First-principles data

Formula	Case	Theory	Remark	Transition-state energy (relative to the separated reactants) [eV]	Activation barrier (from the adsorbed state) [eV]	Reaction energy (from the separated reactants to the adsorbed products) [eV]	Reaction energy (from the separated reactants to the separated products) [eV]
OH-terminated amorphous SiO2 (4.1 OH nm⁻²)	reaction O-H* + MoO2Cl2 → O-MoO2Cl* + HCl at a full inhibitor layer of butyltrihydroxysilane (bound by Si(nBu)(OH)3 + H* → SiC4H11O2* + H2O; 2.8 per nm²), less one molecule per cell,, in-plane cell area 1.45 nm²	optB88-vdW//r²SCAN+rVV10	not checked against measurements; one patch of a glass that a learned potential made; the slab has a lower form	-0.60	0.44	-1.07	-0.59